Within r²SCAN+rVV10, F/Au(111) with 6.9 F atoms nm⁻² adsorbed on the originally clean surface (0.87 nm² surface cell) (remark: a rebuilt layer, which a real surface needn't reach; from a provisional projection) is found to have a mean ICOHP of the intact back bonds to Au before the modification (surface Au bonded to 1 F of the added atoms) of -0.67 eV and a mean ICOHP of the intact back bonds to Au after the modification (surface Au bonded to 1 F of the added atoms) of -0.69 eV.